{"compound": "HfZrTiS6", "space_group": "#8", "system": "+2.4% uniaxial strain along [010]", "method": "TASK", "calculated min. direct gap [eV]": 1.081}
{"compound": "CuAlS2 (copper aluminum sulfide)", "space_group": "#115", "method": "LDA", "calculated min. direct gap [eV]": 1.535, "experimental value": "CuAlS2 (I-42d): band gap = 3.4 eV"}